## transition state of the gas-phase protolysis MoH2Cp2 + HCl → MoHCp2Cl + H2, singlet PES
ωB97X-D3(BJ) results
modulus of the imaginary frequency ω‡: 626 1/cm
Mo–H bond length (additional bond between the reactants): 2.39 Å
Mayer bond order for the additional inter-reactant Mo-H bond: 0.16
sum of Hirshfeld atomic charges Σq over the fragment from reactant 1: 0.56 e

## P21/c HfO2 with 9.38% of the cations replaced by Zn, charge-balanced by O vacancies at 4.69% site concentration, relaxed lattice parameters and positions (zero stress), one Hf29Zn3O61 SQS, no configurational averaging
LDA results
remark: not checked against measurements
E − E_Pca2_1: -32.0 meV per formula unit

## amorphous Al2O3 with 7.2 OH per nm², N atom (in C8H25MoN4; bonded to 2 C and Mo; one of 2 alike) of reacted Mo(NMe2)4 (turned into C8H25MoN4 (with H from the slab, on O)), coverage 0.90 per nm²
HSE06 ΔSCF on r2SCAN+rVV10 geometries results
remark: not checked against measurements; one small patch, and a learned potential made the glass; the surface is metastable, as it has a lower form; other products may be lower
core-level N 1s binding-energy shift (relative to N bonded to 2 C and Mo in gaseous Mo(NMe2)4): 0.84 eV

## O_i in a-In-Zn-O (In:Zn = 1:1), site with a peroxide configuration at q = 0, one O bonded to two In (2.16, 2.16 Å), the other to Zn (2.01 Å) and In (2.23 Å)
HSE06 results
remark: a learned potential made the glass; not checked against measurements, and a related check on crystals missed; a single hole may be bound too weakly; one site in one model
correlation energy U including structural relaxation: -1.27 eV

## hydroxylated wz-ZnO(0001) (5.6 μ-OH nm⁻²), Cl atom (in ClMoO2; bonded to Mo, and to Zn of the surface) of the adsorbed product of the step O-H* + MoO2Cl2 → O-MoO2Cl* + HCl, adsorbate coverage of 0.92 per nm²
HSE06 ΔSCF on r2SCAN+rVV10 geometries results
remark: not checked against measurements; the slab has an unscreened polarization field; the product may have lower forms
Cl 2p3/2 CLS vs. Mo-bonded Cl in gas-phase MoO2Cl2: -4.83 eV

## MoI3* on Mo(321)
detailed balance with unit sticking on RPBE//rev-vdW-DF2 results
remark: the same calculation in rev-vdW-DF2 missed its lab check on binding energies; a bond is so stretched that an adsorbate may be little more than its pieces; some starts fell apart, so it may be short-lived
log10 of the desorption rate constant in s⁻¹ at 200 °C: -47.8
log10 of the desorption rate constant in s⁻¹ at 300 °C: -36.3
log10 of the desorption rate constant in s⁻¹ at 400 °C: -28.3

## dissociation of adsorbed cyclo[C(CH2CH3)(SiCl3)CHCHCHCH] into cyclo[C(CH2CH3)(SiCl2)CHCHCHCH]* and Cl* on Ni/Si-terminated NiSi(111)
harmonic transition-state theory on optB88-vdW//rev-vdW-DF2 results
remark: the same calculation in rev-vdW-DF2 missed its lab check on barriers
log10 of the forward rate constant in s⁻¹ at 200 °C: 0.3
log10 of the forward rate constant in s⁻¹ at 300 °C: 2.6
log10 of the forward rate constant in s⁻¹ at 400 °C: 4.2
log₁₀(k_−1/s⁻¹), reverse step, per site with θ = 1 for each reacting adsorbate, T = 300 °C: -9.7
log10 of the reactive sticking probability at 300 °C: -2.4

## anatase TiO2 [I41/amd], Cu on Ti's site, charge +1, spin 2, about Cs symmetry, nucleus: O with 2 Ti at 1.91 to 1.93 Å and 1 Cu at 1.94 Å, 1.94 Å from the atom with the most spin
PBEsol on HSE06 geometries results
remark: a lower, rearranged state exists
¹⁷O isotropic hyperfine coupling constant: -13.6 MHz
anisotropic part b of the ¹⁷O hyperfine interaction (A∥ = a_iso + 2b): -4.45 MHz
¹⁷O quadrupole coupling constant: -3.66 MHz
site spin magnetisation (Voronoi-cell integration): 0.130 electrons

## the reaction Al(N(CH3)2)3Cl* → Al(N(CH3)2)2Cl* + N(CH3)2* on Al/Rh-terminated RhAl(110)
harmonic transition-state theory on rev-vdW-DF2 results
remark: this method missed its lab check on barriers; the barrier may be too low, as DFT didn't follow the whole path
log10 of the forward rate constant in s⁻¹ at 200 °C: 5.5
log10 of the forward rate constant in s⁻¹ at 300 °C: 6.8
log10 of the forward rate constant in s⁻¹ at 400 °C: 7.7
log₁₀(k_−1/s⁻¹), reverse step, per site with θ = 1 for each reacting adsorbate, T = 300 °C: 1.9

## gas-phase DEA channel Ti(SH)4 + e⁻ → Ti(SH)3 + SH⁻
ωB97M-V//ωB97X-D3(BJ) results
remark: not checked against measurements; unsure, as CCSD(T) disagrees
thermochemical threshold Eth(0 K): 0.56 eV

## gaseous BF2(thf), name: difluoro(tetrahydrofuran)boron
ωB97M-V//ωB97X-D3(BJ) results
remark: not checked against measurements
adiabatic electron affinity EA_ad (anion fragments into a weakly bound complex): 1.04 eV

## the gas-phase dissociative ionization e⁻ + CrBr4 → CrBr3⁺ + Br + 2 e⁻
CCSD(T)//ωB97X-D3(BJ) results
remark: not checked against measurements; some of this molecule's thresholds have a large triples correction; a ground state's spin is unsure
thermochemical threshold Eth(0 K): 11.64 eV

## amorphous SiO2 with 4.1 F per nm², surface O atom (bonded to 2 Si, and to Al of the adsorbate; 0.9 Å below the adsorbate-free surface's top heavy atom) beside reacted AlMe2Cl (split into CH3AlCl (on O) and CH3 (on Si)), coverage 0.69 per nm²
r2SCAN on r2SCAN+rVV10 geometries results
remark: one small patch, and a learned potential made the glass; the surface is metastable, as it has a lower form; other products may be lower
net Bader charge of the oxygen atom in the ground state: -1.66 e
Bader charge on core-ionised O, counting the hole's positive charge: -0.95 e

## MgF2 bulk [P42/mnm], etch reaction MgF2(s) + HNMe2(g) → MgF(NMe2)(g) + HF(g)
r2SCAN+rVV10 results
total reaction energy per atom removed: 5.83 eV

## gas-phase reaction AlH2(vinyl) → AlH2 + vinyl
a collision-limit estimate on ωB97M-V//PBE0-D3(BJ) results
remark: not checked against measurements
upper-bound log10 k(p→∞) at 200 °C, with k in s⁻¹: -24.7
upper-bound log10 k(p→∞) at 300 °C, with k in s⁻¹: -17.2
upper-bound log10 k(p→∞) at 400 °C, with k in s⁻¹: -12.0

## gaseous CF3CFCF2I
ωB97M-V//ωB97X-D3(BJ) results
remark: not checked against measurements
adiabatic electron affinity EA_ad (anion fragments into a weakly bound complex): 3.58 eV

## bare buckled-dimer Si(100)-p(2×2) surface, band of the C-C stretch of CH3 bonded to C (one mode per cell) at the reacting site after the step Hf(NEtMe)4 → Hf(NEtMe)3* + NEtMe*, simulation cell of 1.2 nm²
rev-vdW-DF2 results
remark: not checked against measurements; the product may have lower forms
IR intensity per cell with the field normal to the surface: 1.4 km/mol

## InAs (F-43m) with a substitutional beryllium concentration of 1.1×10²¹ cm⁻³ (6.25% of the indium sublattice), non-SOC calculation, ordered array of charge-neutral dopants, undoped r2SCAN+rVV10 cell parameters
TASK on r2SCAN geometries results
remark: not checked against measurements
Fermi level depth below the valence band maximum (undoped host, rigid-band approximation, same hole concentration): 0.292 eV
Fermi-level density of states N(EF) for the same number of holes in rigid host bands: 6.1e+21 per eV per cm³

## bare CoSi2(111), ending in a Si-Co-Si trilayer, F atom (bonded to Si of the surface; one of 2 alike) of reacted XeF2 (split into Xe (with no bond to the surface) and 2 × F (on Si)), coverage 0.91 per nm²
RPBE ΔSCF on r2SCAN+rVV10 geometries results
remark: its lab check passed, but had no case like this; other products may be lower
F 1s XPS peak position on a Fermi-referenced binding-energy scale calibrated with one measured line: 684.61 eV

## sphalerite (ZnS), Sn dopant on a Zn site, total magnetization (μB): 0 for q = +2, 1 for q = +1
HSE06 results
remark: from an extrapolated curve; such barriers missed their lab check, and real ones can be far lower
classical activation energy for electron capture at charge +2, from the CC diagram: 0.45 eV

## Ge, H interstitial paired with substitutional As, most stable configuration of each charge state
DD-r2SCAN results
minimum principal component of the elastic dipole tensor for q = 0 (positive = expansive): 1.8 eV
second-largest principal component of the elastic dipole tensor for charge state 0 (positive if the defect expands the lattice): 1.8 eV
largest principal value of the elastic dipole tensor in charge state 0 (positive for lattice expansion): 5.7 eV

## free pair of neutral carbon and tin atoms, lowest state found, E(AB) − E(A) − E(B)
scalar-relativistic LDA results
remark: not checked against measurements
interaction potential at an internuclear distance of 0.45 Å: 857.1 eV
interaction potential at an internuclear distance of 0.5 Å: 638.5 eV
interaction potential at an internuclear distance of 0.6 Å: 357.8 eV
interaction potential at an internuclear distance of 0.7 Å: 206.1 eV
interaction potential at an internuclear distance of 0.8 Å: 123.0 eV
interaction potential at an internuclear distance of 0.9 Å: 75.36 eV

## TiN [Fm-3m, No. 225], freestanding [110]-oriented nanowire, 0.57 nm in diameter,, modeled as a periodic Ti4N4 cell of 8 atoms
r2SCAN results
remark: this method missed its lab check on elements' work functions; magnetic here, unlike the bulk, perhaps spuriously
work function: 3.74 eV

## InGaZnO4 [P2/m, No. 10], Rh dopant on a Ga site, Ga and Zn ordered in rows, charge +1, spin 1/2, about Cs symmetry, nucleus: Rh with 5 O at 1.86 to 2.05 Å, part of the defect and with the most spin
PBEsol on HSE06 geometries results
remark: transition-metal guests' couplings missed their lab check; the orbital term is left out, and may be large
isotropic ¹⁰³Rh hyperfine coupling a: 27.7 MHz
axial ¹⁰³Rh hyperfine coupling b (A∥ = a + 2b): 22.6 MHz